First-principles data

DFT (r2SCAN) predicts that monoclinic Hg2Mg2S3Te (space group Cm) has a Mg-site bond length averaged over the 4 nearest neighbours of 2.561 Å.
DFT (r2SCAN) gives monoclinic Ca3Mg2Ge4 (space group C2/m) a Mg-site bond length averaged over the 4 nearest neighbours of 2.716 Å.
DFT (r2SCAN) predicts that monoclinic Mg3Hg2ZnTe6 (space group Cm) has a Mg-site bond length averaged over the 4 nearest neighbours of 2.791 Å.